Simulation summary

[RPBE//rev-vdW-DF2] orthorhombic IrSi(1 0 2) surface [Pnma], outer planes as cut: Si/Ir/Si/Ir at depths of 0.0/0.1/0.4/1.0 Å, axes: 5.6 × 3.3 × 6.3 Å (remark: not checked against measurements): E_surf = 2.5 J/m2